Compound & Case & Method & Remark & Position of the 0/-2 level above the valence-band top of orthorhombic HfO2 [eV] \\
\hline
O vacancy with 2 N in place of 2 O beside it near the interface of orthorhombic HfO2(100) on amorphous SiO2 & 0.7 Å deep in the o-phase HfO2, relative to interface 1 & HSE06 & one site in one model; the defect moves or rebonds away from this site; includes a wider rearrangement of the stack; this method missed its lab check & 5.42 \\